{"compound": "rhombohedral ordered InAs0.75Sb0.25", "space_group": "R3m, rhombohedral", "system": "ε_biax = -1.5% in the (0001) plane, all other strains zero", "method": "GFN1-xTB (tight binding)", "energy relative to the unstrained cell [meV/atom]": 4.775, "mean in-plane stress, positive in tension [GPa]": -1.790}
{"compound": "15R-ZnS", "system": "-4.5% [1-100] uniaxial strain, lateral dimensions fixed", "method": "Stillinger-Weber (force field)", "energy relative to the unstrained cell [meV/atom]": 20.87, "uniaxial stress, positive in tension [GPa]": -9.334}
{"compound": "orthorhombic ordered Mg0.5Zn0.5Te", "space_group": "Pmc2_1, orthorhombic", "system": "ε_biax = +2.4% in the (100) plane, all other strains zero", "method": "r²SCAN", "energy relative to the unstrained cell [meV/atom]": 10.84, "mean in-plane stress, positive in tension [GPa]": 2.206}
{"compound": "BeAg2TiS4", "space_group": "I-42m", "system": "-3% uniaxial strain along [100], other dimensions held", "method": "r2SCAN+rVV10", "energy relative to the unstrained cell [meV/atom]": 5.250, "uniaxial stress, positive in tension [GPa]": -2.829}
{"compound": "rhombohedral GaBP2", "space_group": "R3m, rhombohedral", "system": "under biaxial strain of +1% in the (0001) plane", "method": "optPBE-vdW", "energy relative to the unstrained cell [meV/atom]": 2.202, "mean in-plane stress, positive in tension [GPa]": 2.161}
{"compound": "InAuNiSn", "space_group": "P3m1", "system": "-0.75% biaxial strain in the (11-20) plane", "method": "PET-OMat-S (machine-learned potential)", "energy relative to the unstrained cell [meV/atom]": 0.813, "mean in-plane stress, positive in tension [GPa]": -0.906}
{"compound": "trigonal Al2Fe7", "space_group": "P-3m1, trigonal", "system": "under biaxial strain of +2.4% in the (0001) plane", "method": "EAM (force field)", "energy relative to the unstrained cell [meV/atom]": 13.10, "mean in-plane stress, positive in tension [GPa]": 6.731}
{"compound": "monoclinic Ca6S5Se", "space_group": "C2/m, monoclinic", "system": "ε_[100] = -3%, uniaxial", "method": "r²SCAN", "energy relative to the unstrained cell [meV/atom]": 6.380, "uniaxial stress, positive in tension [GPa]": -2.867}
{"compound": "cubic CuAu3", "space_group": "Pm-3m, cubic", "system": "under biaxial strain of +1% in the (110) plane", "method": "EAM (force field)", "energy relative to the unstrained cell [meV/atom]": 1.856, "mean in-plane stress, positive in tension [GPa]": 1.940}
{"compound": "Li2CdSnBr6", "space_group": "R3", "system": "+0.75% biaxial strain in the (10-10) plane", "method": "PBEsol", "energy relative to the unstrained cell [meV/atom]": 0.353, "mean in-plane stress, positive in tension [GPa]": 0.281}
{"compound": "tetragonal Al3P2Sb", "space_group": "I-4m2, tetragonal", "system": "under biaxial strain of -1% in the (001) plane", "method": "PBEsol", "energy relative to the unstrained cell [meV/atom]": 1.600, "mean in-plane stress, positive in tension [GPa]": -1.116}
{"compound": "monoclinic MoZrS4", "space_group": "Pm, monoclinic", "system": "under biaxial strain of +1.5% in the (001) plane", "method": "GFN1-xTB (tight binding)", "remark": "doubtful: it relaxed to a cell whose proportions differ from the given one's by over 8%", "energy relative to the unstrained cell [meV/atom]": 4.537, "mean in-plane stress, positive in tension [GPa]": 2.403}
{"compound": "orthorhombic CuC2N3", "space_group": "Cmcm, orthorhombic", "system": "under biaxial strain of -1% in the (001) plane", "method": "vdW-DF3-opt1", "remark": "doubtful: it relaxed to a cell whose proportions differ from the given one's by over 8%", "energy relative to the unstrained cell [meV/atom]": 0.707, "mean in-plane stress, positive in tension [GPa]": -0.367}
{"compound": "rock-salt PbSe", "system": "under biaxial strain of -1.2% in the (110) plane", "method": "PBEsol", "energy relative to the unstrained cell [meV/atom]": 2.707, "mean in-plane stress, positive in tension [GPa]": -1.269}
{"compound": "cubic WO3", "system": "ε_biax = +3.6% in the (111) plane, all other strains zero", "method": "r²SCAN", "energy relative to the unstrained cell [meV/atom]": 57.49, "mean in-plane stress, positive in tension [GPa]": 17.34}
{"compound": "tetragonal ordered AlP0.4As0.6", "space_group": "I-4m2, tetragonal", "system": "ε_biax = +2% in the (110) plane, all other strains zero", "method": "PBEsol", "energy relative to the unstrained cell [meV/atom]": 9.123, "mean in-plane stress, positive in tension [GPa]": 3.210}
{"compound": "Zr2Pt2GaSb", "space_group": "I-42d", "system": "+1.6% uniaxial strain along [110]", "method": "PBEsol", "energy relative to the unstrained cell [meV/atom]": 2.800, "uniaxial stress, positive in tension [GPa]": 2.775}
{"compound": "monoclinic AuKRbAs", "space_group": "P2_1/m, monoclinic", "system": "under biaxial strain of -1.5% in the (010) plane", "method": "PBEsol", "energy relative to the unstrained cell [meV/atom]": 1.990, "mean in-plane stress, positive in tension [GPa]": -0.707}
{"compound": "rhombohedral ordered Ga0.2Al0.8P0.2Sb0.8", "space_group": "R3m, rhombohedral", "system": "under biaxial strain of +2% in the (0001) plane", "method": "r2SCAN+SOC", "energy relative to the unstrained cell [meV/atom]": 8.639, "mean in-plane stress, positive in tension [GPa]": 2.445}
{"compound": "orthorhombic AlKSeTe", "space_group": "I2_12_12_1, orthorhombic", "system": "+3.6% [010] uniaxial strain, lateral dimensions fixed", "method": "mBEEF", "energy relative to the unstrained cell [meV/atom]": 6.995, "uniaxial stress, positive in tension [GPa]": 1.866}
{"compound": "ZrSn2S3Se3", "space_group": "P3m1", "system": "+1.5% uniaxial strain along [11-20]", "method": "r2SCAN+D3(BJ)", "energy relative to the unstrained cell [meV/atom]": 1.898, "uniaxial stress, positive in tension [GPa]": 1.640}
{"compound": "tetragonal ordered CdS0.5Se0.5", "space_group": "P-4m2, tetragonal", "system": "under biaxial strain of +3% in the (110) plane", "method": "Stillinger-Weber (force field)", "energy relative to the unstrained cell [meV/atom]": 14.60, "mean in-plane stress, positive in tension [GPa]": 2.866}
{"compound": "orthorhombic BaAsF", "space_group": "Cmcm, orthorhombic", "system": "under biaxial strain of -2% in the (001) plane", "method": "PET-MAD-S 1.6 (machine-learned potential)", "energy relative to the unstrained cell [meV/atom]": 6.091, "mean in-plane stress, positive in tension [GPa]": -2.140}
{"compound": "TiO2-B", "system": "ε_[001] = +1.5%, uniaxial", "method": "GFN1-xTB (tight binding)", "energy relative to the unstrained cell [meV/atom]": 1.400, "uniaxial stress, positive in tension [GPa]": 2.739}
{"compound": "trigonal ZnCdMgS3", "space_group": "P3m1, trigonal", "system": "under biaxial strain of -2.4% in the (0001) plane", "method": "PBEsol", "energy relative to the unstrained cell [meV/atom]": 9.393, "mean in-plane stress, positive in tension [GPa]": -2.740}
{"compound": "trigonal Pb2Cu2ScCa", "space_group": "P-3m1, trigonal", "system": "under biaxial strain of +0.5% in the (0001) plane", "method": "vdW-DF3-opt2", "remark": "doubtful", "energy relative to the unstrained cell [meV/atom]": 0.678}
{"compound": "Ga3B4P7", "space_group": "I-4m2", "system": "-1% biaxial strain in the (100) plane", "method": "r²SCAN", "energy relative to the unstrained cell [meV/atom]": 2.926, "mean in-plane stress, positive in tension [GPa]": -3.163}
{"compound": "triclinic CaKI2Br", "space_group": "P1, triclinic", "system": "under biaxial strain of +3% in the (001) plane", "method": "PET-MAD-S 1.6+D3(BJ) (machine-learned potential)", "energy relative to the unstrained cell [meV/atom]": 4.637, "mean in-plane stress, positive in tension [GPa]": 0.634}
{"compound": "monoclinic ZnCu2SiSSe3", "space_group": "Cm, monoclinic", "system": "under biaxial strain of +0.8% in the (001) plane", "method": "PBEsol", "energy relative to the unstrained cell [meV/atom]": 0.690, "mean in-plane stress, positive in tension [GPa]": 0.691}
{"compound": "tetragonal ordered Cd0.2Mg0.8O", "space_group": "I-4m2, tetragonal", "system": "+6.75% shear deformation between [001] and [100]", "method": "PET-OMAD-S+D3(BJ) (machine-learned potential)", "energy relative to the unstrained cell [meV/atom]": 9.834, "shear stress [GPa]": 3.829}
{"compound": "monoclinic ordered Sr0.2Ca0.8O", "space_group": "C2/m, monoclinic", "system": "under biaxial strain of +1.6% in the (001) plane", "method": "r²SCAN", "energy relative to the unstrained cell [meV/atom]": 5.244, "mean in-plane stress, positive in tension [GPa]": 3.522}
{"compound": "rhombohedral GeAs2Te4", "space_group": "R-3m, rhombohedral", "system": "under biaxial strain of +1.2% in the (0001) plane", "method": "rVV10", "energy relative to the unstrained cell [meV/atom]": 2.009, "mean in-plane stress, positive in tension [GPa]": 0.905}